Calculated properties

formula  case  functional  remark  infrared intensity per cell, sum of the two in-plane polarizations [km/mol]
amorphous SiO2 surface carrying 4.1 × 10¹⁴ OH/cm²  band of the O-H stretch of OH bonded to Si (one mode per cell) at the reacting site after the step (O)2Hf(NEtMe)2* + H2O → (O)2Hf(NEtMe)(OH)* + HNEtMe (earlier: Hf(NEtMe)4 binds at O-H and loses NEtMe as HNEtMe, then the grafted group loses NEtMe as HNEtMe to another O-H), A_cell = 1.5 nm²  DFT-PBEsol  not checked against measurements; one small patch, and a learned potential made the glass; the product may have lower forms; rough, from few k-points  83